DFT results

crystal & space group & system & functional & result \\
\hline
CuSnCl$_3$ & R3c & - & the Bethe-Salpeter equation (on r2SCAN's bands) & BSE binding energy of the lowest singlet exciton 0.572 eV; E(first bright exciton) − E(S$_1$) 0.000 meV; total oscillator strength f$_{tot}$ of the first bright exciton 1.21 per nm³; E(S$_1$) − E(T$_1$) 88.4 meV \\
dolomite-type BaTi(BO3)2 & R-3 & - & the Bethe-Salpeter equation (on r2SCAN's bands) & BSE binding energy of the lowest singlet exciton 1.200 eV; E(first bright exciton) − E(S$_1$) 414 meV; total oscillator strength f$_{tot}$ of the first bright exciton 0.27 per nm³; lowest bright exciton oscillator strength for optimally polarised light 0.4 per nm³; E(S$_1$) − E(T$_1$) 63.1 meV \\
K$_3$(BH$_4$)$_2$Cl & P$\bar{3}$m1 & - & the Bethe-Salpeter equation (on r2SCAN's bands) & BSE binding energy of the lowest singlet exciton 1.797 eV; E(first bright exciton) − E(S$_1$) 0.000 meV; total oscillator strength f$_{tot}$ of the first bright exciton 3.22 per nm³; lowest bright exciton oscillator strength for optimally polarised light 4.8 per nm³; E(S$_1$) − E(T$_1$) 248.8 meV \\
K$_3$VS$_4$ & I$\bar{4}$3m & - & the Bethe-Salpeter equation (on r2SCAN's bands) & BSE binding energy of the lowest singlet exciton 1.067 eV; E(first bright exciton) − E(S$_1$) 186 meV; energy difference ΔE between the first non-dark singlet state and the lowest singlet state 186 meV; total oscillator strength f$_{tot}$ of the first bright exciton 0.88 per nm³; lowest bright exciton oscillator strength for optimally polarised light 0.9 per nm³; E(S$_1$) − E(T$_1$) 230.4 meV \\
cotunnite-type SnCl$_2$ & - & - & the Bethe-Salpeter equation (on r2SCAN's bands) & BSE binding energy of the lowest singlet exciton 0.519 eV; E(first bright exciton) − E(S$_1$) 106 meV; total oscillator strength f$_{tot}$ of the first bright exciton 1.24 per nm³; E(S$_1$) − E(T$_1$) 395.6 meV \\
CdZr(BO$_3$)$_2$ & R$\bar{3}$ & gap: G0W0 & the Bethe-Salpeter equation (on r2SCAN's bands) & BSE binding energy of the lowest singlet exciton 1.049 eV; E(first bright exciton) − E(S$_1$) 0.000 meV; energy difference ΔE between the first non-dark singlet state and the lowest singlet state 0.000 meV; total oscillator strength f$_{tot}$ of the first bright exciton 0.48 per nm³; lowest bright exciton oscillator strength for optimally polarised light 1.4 per nm³; E(S$_1$) − E(T$_1$) 184.5 meV \\
double perovskite Cs2NaScCl6 & Fm-3m & - & the Bethe-Salpeter equation (on r2SCAN's bands) & BSE binding energy of the lowest singlet exciton 1.919 eV; E(first bright exciton) − E(S$_1$) 403 meV; total oscillator strength f$_{tot}$ of the first bright exciton 1.33 per nm³; E(S$_1$) − E(T$_1$) 130.7 meV \\
P2O5 & Fdd2 & gap: G0W0 & the Bethe-Salpeter equation (on r2SCAN's bands) & BSE binding energy of the lowest singlet exciton 1.384 eV; E(first bright exciton) − E(S$_1$) 0.000 meV; energy difference ΔE between the first non-dark singlet state and the lowest singlet state 0.000 meV; E(S$_1$) − E(T$_1$) 462.4 meV \\
Hg2SnCl6 & C2/m & - & the Bethe-Salpeter equation (on r2SCAN's bands) & BSE binding energy of the lowest singlet exciton 0.449 eV; E(first bright exciton) − E(S$_1$) 0.000 meV; energy difference ΔE between the first non-dark singlet state and the lowest singlet state 0.000 meV; total oscillator strength f$_{tot}$ of the first bright exciton 3.88 per nm³; lowest bright exciton oscillator strength for optimally polarised light 11.6 per nm³; E(S$_1$) − E(T$_1$) 432.6 meV \\
SrCaH2F2 & P21/m & - & the Bethe-Salpeter equation (on r2SCAN's bands) & BSE binding energy of the lowest singlet exciton 1.207 eV; E(first bright exciton) − E(S$_1$) 0.000 meV; energy difference ΔE between the first non-dark singlet state and the lowest singlet state 0.000 meV; total oscillator strength f$_{tot}$ of the first bright exciton 2.44 per nm³; lowest bright exciton oscillator strength for optimally polarised light 7.3 per nm³; E(S$_1$) − E(T$_1$) 486.3 meV \\
zircon-type ScAsO$_4$ & - & gap: G0W0 & the Bethe-Salpeter equation (on r2SCAN's bands) & BSE binding energy of the lowest singlet exciton 0.647 eV; E(first bright exciton) − E(S$_1$) 443 meV; energy difference ΔE between the first non-dark singlet state and the lowest singlet state 336 meV; total oscillator strength f$_{tot}$ of the first bright exciton 0.11 per nm³; lowest bright exciton oscillator strength for optimally polarised light 0.3 per nm³ \\
NaAgTiF$_6$ & P312 & - & the Bethe-Salpeter equation (on r2SCAN's bands) & BSE binding energy of the lowest singlet exciton 1.590 eV; E(first bright exciton) − E(S$_1$) 124 meV; total oscillator strength f$_{tot}$ of the first bright exciton 0.71 per nm³; E(S$_1$) − E(T$_1$) 101.1 meV \\